First-principles data

* Si(110)–H (1 H per top Si) versus amorphous SiO2 with 4.1 OH per square nanometre, initial uptake of Mo(CO)6 with no inhibitor, precursor at 10 Pa: transition-state theory on r2SCAN+rVV10 (no better than guessing on published processes) (remark: this method missed its lab check on sticking probabilities; first steps on ideal surfaces, not a film's selectivity; one patch of a glass that a learned potential made; the slab has a lower form; this approach missed its lab check on selectivity) log10(rate on H-terminated Si(110) / rate on SiO2) at 150 °C -8.6, log10(rate on H-terminated Si(110) / rate on SiO2) at 250 °C -6.7, log10(rate on H-terminated Si(110) / rate on SiO2) at 350 °C -5.5